First-principles data

Within r2SCAN, Ca3Cr2Si4O14 (C2/c) is found to have a net magnetic moment μ of 0.0 Bohr magnetons per atom.
Rb₂VO₃ (Cmce) (temperature: 300) was studied in Boltzmann equation in r²SCAN+U (remark: without scattering by spins), where its average κ_lat (r2SCAN+U, 300 K) equals 1.34 W/(m K), its lattice thermal conductivity along the least conductive direction at 300 K (BTE, r2SCAN+U) equals 1.01 W/(m K) and its r2SCAN+U Boltzmann-transport phonon thermal conductivity anisotropy factor (highest/lowest direction) at T = 300 K equals 1.87.
Within r²SCAN+U, quasi-harmonic to first order, CaCu₃O₄ (Pm3̄n) is found to have a r2SCAN+U mean linear CTE at 300 K of 8.6 10⁻⁶/K, a mean linear thermal expansion coefficient from 300 to 1000 K calculated with r2SCAN+U of 10.2 10⁻⁶/K, a r2SCAN+U Grüneisen parameter γ at 300 K of 1.34 and a r2SCAN+U thermal pressure coefficient at 300 K of 4.15 MPa/K.
Within r2SCAN, SrPdCuAl₅ (P4mm) is found to have a volumetric mass density of 4.28 g/cc, an energy above the convex hull of competing phases of 68 meV atom⁻¹, a crystal binding energy relative to isolated atoms of 3.89 eV per atom and an electronic DOS g(E_F) of 0.38 per eV per atom.
Y₃Rh₆Ga₅ (Pmmn) was studied in r2SCAN, where its V/N equals 17 Å^3/atom.
Within r2SCAN, the (21-30) surface of CoAl6Ge2 (P-62m) (no spin) is found to have a surface energy of 1.0 J/m^2.
Within r²SCAN+U, BaNiF4 (Cmc21) (remark: without scattering by spins) is found to have a κ_ph,a (300 K, r2SCAN+U BTE) of 1.77 W/(m K), a κ_lat,b (300 K, BTE, r²SCAN+U) of 1.13 W/(m K), a phonon thermal conductivity in the c direction at 300 K from the BTE with r2SCAN+U force constants of 1.59 W/(m K), a largest eigenvalue of κ_lat (r2SCAN+U, phonon BTE, T = 300 K) of 1.77 W/(m K) and a κ_l,avg (300 K, isotopically pure, BTE, r²SCAN+U) of 1.50 W/(m K).
Within r²SCAN+U, ferrous orthosilicate (Pnma) is found to have a ΔE_f of -2.2 eV per atom. In the lab, it shows a formation enthalpy of -1480 kJ/mol (orthorhombic).
Within optB86b-vdW, CaCu5-type SrCu5 (P6/mmm) is found to have a volumetric mass density of 7.10 g/cc, an energy above the convex hull of competing phases of -22 meV atom⁻¹ and an electronic DOS g(E_F) of 0.48 per eV per atom.
Within an index that was given by hand, RbCu₂TaTe₄ (Ama2) (gap: HSE06, wavelength: 193, period: 100, width: 30, height: 150) (remark: with an index that was given by hand) is found to have a wire-grid polarizer extinction ratio at 193 nm of 20.3 dB, a transmittance of the wire-grid polariser at a wavelength of 193 nm of 27 %, a film refractive index at 193 nm of 1.64 and a k (film, λ = 193 nm) of 1.64.
Within HSE06 with spin-orbit coupling, GeAsSe (C2/m) is found to have an E_inv (HSE06, negative for inverted bands) of 1.20 eV, an energy gap E_g from HSE06 with spin-orbit interaction of 0.96 eV and a HSE06 topologically non-trivial gap of 0.00 eV.
Y2PdSb2 (P-4m2) was studied in r2SCAN, where its V/N equals 26 Å^3/atom.